First-principles data

| Compound | Symmetry | Case | Method | Remark | Result |
|---|---|---|---|---|---|
| B2 Zr1 | P6/mmm | Mg_i migration | optB86b-vdW on r2SCAN geometries | not checked against measurements | Em in the (001) plane 2.41 eV; activation energy for migration in three dimensions 3.06 eV; relative energy of the true interstitial configuration, referenced to the most stable configuration with the atom on a host site 1.97 eV; direct interstitial hopping barrier (no intermediate substitutional configuration) 0.43 eV |
| substrate-free HfO2 film 6 cation layers thick, cut parallel to the (010) plane of the antipolar Pbca crystal | - | indexed with a = 10.0 Å, b = 5.2 Å, c = 5.0 Å, 2 × (O → NH) per 50 Å² on each surface | one-shot HSE06 on r2SCAN+rVV10 orbitals and geometries | not checked against measurements; the bare film is only metastable | energy per O-to-NH exchange on the clean film by reaction with NH3 and loss of H2O (products minus reactants) 0.819 eV |
| a-In–Ga–Zn–O with cation ratio In:Ga:Zn = 3:2:1 | - | O atom (bonded to 3 In; to 4 In without the defect; 3.19 Å from the defect) at interstitial H (charge -1; as H on metal; nearest metals In at 1.8 Å, In at 1.9 Å, Zn at 3.0 Å, In at 3.2 Å and Ga at 3.2 Å) | r2SCAN meta-GGA | such values missed their lab check; a learned potential made the glass; usually not the lowest form at this charge; includes a lasting rearrangement of the glass | ¹⁷O quadrupole coupling constant (C_Q) 4.02 MHz; asymmetry parameter of the nuclear quadrupole interaction 0.30 |
| (Be, Si)-codoped w-GaN with Be on 16.7% and Si on 16.7% of cation sites | - | zero stress, single Ga32Be8Si8N48 SQS, homogeneous polarization switching via the nonpolar h-BN-like phase | r2SCAN meta-GGA | the same calculation in r2SCAN+rVV10 missed its lab check; real films switch at far lower fields | intrinsic switching field from the maximum slope of the energy path, forward 40.5 MV/cm; Ec (intrinsic, max. path slope, backward) 41.9 MV/cm |
| N replacing O near the interface of an amorphous Al2O3 layer on amorphous InGaZnO4 | - | distance to interface 2 = 2.6 Å, in a-Al2O3, Al coordination number 2 | HISS | one site in one model; shallow levels aren't counted; includes a wider rearrangement of the stack; a more oxidized form may be more stable; a charge that is stable in HSE06 wasn't tried in r2SCAN; its depth differs with its charge | q(EF = E_VBM), a-InGaZnO4 5 e; stable defect charge for the Fermi level at the bottom of the conduction band of amorphous InGaZnO4 -1 e |
| monoclinic ZrO2 | - | Ti_Zr-Mg_Zr pair, energetically preferred configuration in each charge state | HSE06 hybrid DFT | the pair may not be bound; the supercell may bias an open shell's anisotropy; not checked against measurements | formation energy change ΔE_form at the VBM for defect charge -3 and a -1.5% hydrostatic change in cell volume 12 meV; formation energy change ΔE_form at the VBM for defect charge -3 and a +1.5% hydrostatic change in cell volume 32 meV; change in defect formation energy at -2% biaxial strain in the (001) plane for charge state -3, with the Fermi level at the VBM 237 meV; change in defect formation energy at +2% biaxial strain in the (001) plane for charge state -3, with the Fermi level at the VBM -152 meV; change in defect formation energy at -1% strain under uniaxial stress along [100], charge state -3, Fermi level at the VBM 110 meV; change in defect formation energy at +1% strain under uniaxial stress along [100], charge state -3, Fermi level at the VBM -105 meV |
| wurtzite (B4) ZnO with a bare (10-10) surface | - | C atom (in C5HF6O2; bonded to O and 2 C; one of 2 alike) of reacted hexafluoroacetylacetone (enol) (split into C5HF6O2 (on Zn) and H (on O)), areal coverage of 0.75 per square nanometer | HSE06 ΔSCF on r2SCAN+rVV10 geometries | its lab check passed, but had no case like this; other products may be lower; less sure, as electrons probably drifted into a level that the hole pulls down | EB(C 1s) (adsorbate-free surface E_vac = 0, calibrated to one experimental line) 292.79 eV |
| dissociation of adsorbed C2 into 2 C adatoms on Si/Ti-terminated Ti5Si3(0001) | - | - | optB88-vdW//rev-vdW-DF2 | not checked against measurements; the program warned about an electronic state; an adsorbed atom has sunk below the surface | reaction energy relative to isolated adsorbed species, without coadsorbate interactions -3.68 eV |
| hydroxylated (0001) surface of α-Al2O3 at a bridging OH coverage of 15.3 nm⁻² | - | band of the Al-O stretch of OH bonded to two Al (one mode per cell) at the reacting site after the step O-H* + SiCl4 → O-SiCl3* + HCl, supercell cross-section 1.4 nm² | r2SCAN+rVV10 | such values missed their lab check in r2SCAN+rVV10; the product may have lower forms; less sure, as it couples to atoms that were held | harmonic vibrational wavenumber ν̃ 682 cm-1 |
| interstitial O near the interfaces of the Si(001)/SiO2/HfO2 stack | - | 0.1 Å into the amorphous SiO2 from interface 2, the first interface of SiO2 with HfO2, bonded to 1 Hf + 1 O + 1 Si at charge 0, bonded to 1 Hf + 1 Si at charge -2 | HSE06 hybrid DFT | one site in one model; one charge is only metastable; the defect moves or rebonds away from this site; its depth differs with its charge; this method missed its lab check; includes rebonding | mass-weighted atomic displacement on charge capture or emission, ΔQ (0/-2) 23.8 amu^½ Å |
| AlN(10-10), with one NH2 on each top Al and one H on each top N | - | etch step *Al + *NH + HF(g) + HF(g) → *Al-F + *NH-H + HF(g) (HF splitting its H-F bond over Al and NH, with a second HF as the proton's relay), 0.93 nm² cell | RPBE//r2SCAN+rVV10 | not checked against measurements; a higher saddle may lie on the way; other bonds change too; the saddle covers only a later part of the step; the saddle covers only part of the step | energy barrier for the back reaction from the adsorbed product complex -0.01 eV |
| Al1 Ga1 Sb2 | P-4m2 | Fe_Al, ordered phase of the alloy | r2SCAN+rVV10 with HSE06 band edges | such peaks were too low in GaN; this method missed its lab check on levels | free-to-bound emission peak (radiative electron capture, initial q = 0) 0.51 eV |